Cu2HgSnS4 (I-42m) / DFT (PBE) / atomic volume 22.0 Å3/atom
Ga2PAs (P3m1, #156), +1.6% (0001) biaxial strain / HSE06@PBE / calculated minimum direct band gap 1.345 eV [experiment: GaP0.5As0.5 (alloy, F-43m): smallest direct gap = 2.04 eV (polycrystal, 1e+17 carriers per cm³, 300 K, electroreflectance)]
NbTiHf2N4 (Pmmm, #47), +1% (100) biaxial strain / DFT (PBEsol) / longest N bond length in the first coordination shell 2.259 Å / strain component in the direction normal to (100) -0.730 %
AuSi4 (Ccce, #68) / PET-OMat-S (machine-learned potential) / min. optical phonon freq. at Γ (imag. as negative) -29.14 cm^-1